{"formula": "PtB", "sg": "P-3m1", "xc": "DFT-PBE", "net magnetic moment μ [μB/atom]": 0.0}
{"formula": "La3InAl2H18", "sg": "P-3", "xc": "DFT-r2SCAN", "calculated VBM–CBM gap [eV]": 2.7}